ordered PtS0.25Se1.5Te0.25 [P3m1], Bi_{Se} (site 3 of 6), 1 in 24
functional: PBE+D3(BJ)
DOS within ~0.4 eV of E_F: 0.293 states/eV per atom

Ag5CuSn2 [Pm], In substituting for Sn (site 2 of 2), 1 in 8
functional: DFT (PBEsol)
DOS within ~0.4 eV of E_F: 0.262 states/eV per atom

AuGaAl [I-4m2], under +4.5% of biaxial strain in the (001) plane
functional: PBE+SOC
DOS within ~0.4 eV of E_F: 0.301 states/eV per atom

ZrCr3Al2C2 [P3m1]
functional: DFT (PBEsol)
DOS within ~0.4 eV of E_F: 0.738 states/eV per atom

WReO6 [P4/mmm], Ta_{W}, 1 in 4
functional: DFT (PBEsol)
DOS within ~0.4 eV of E_F: 0.149 states/eV per atom

alpha-zirconium monosilicide, Si_{i}^0, 32-atom cell
functional: DFT (PBEsol)
DOS within ~0.4 eV of E_F: 0.356 states/eV per atom

Ti3Ta3C4Si2 [P3m1], V_{C}^0 (site 3 of 4), 48-atom cell
functional: DFT (PBE)
DOS within ~0.4 eV of E_F: 0.409 states/eV per atom

C14 HfAl2 [P63/mmc], Zr_{Hf}, 1 in 12
functional: MS2
DOS within ~0.4 eV of E_F: 0.344 states/eV per atom

MoIr [R-3m], neutral Ir vacancy, 32-atom cell
functional: r²SCAN+SOC
DOS within ~0.4 eV of E_F: 0.801 states/eV per atom

Ru2HgSi [P4/mmm], Ru_{Si}^0, 32-atom cell
functional: DFT (PBEsol)
remark: doubtful
DOS within ~0.4 eV of E_F: 0.992 states/eV per atom

Ni3RuSi8 [Pm-3m]
functional: DFT (r2SCAN)
DOS within ~0.4 eV of E_F: 0.202 states/eV per atom

NbWMo2S8 [Pmm2], As_{S} (next to 1 Mo and 2 Nb), 1 in 16
functional: rev-vdW-DF2
DOS within ~0.4 eV of E_F: 0.324 states/eV per atom

CaNiZnP2 [I-4m2], Fe_{Ni}, 1 in 5
functional: DFT (PBEsol)
DOS within ~0.4 eV of E_F: 0.434 states/eV per atom
spin polarization P close to the Fermi level: -2.59 %
M_tot per cell: 1.2 Bohr magnetons
maximum site-projected spin moment: 1.121 Bohr magnetons

Sc3LaN [Pm-3m]
functional: DFT-LDA
DOS within ~0.4 eV of E_F: 1.098 states/eV per atom

HfNb2VC4 [R3m], neutral V vacancy, 32-atom cell
functional: DFT-LDA
DOS within ~0.4 eV of E_F: 0.344 states/eV per atom

Nb5Si3 (pentaniobium trisilicide) [Fmmm]
functional: PW91
DOS within ~0.4 eV of E_F: 0.417 states/eV per atom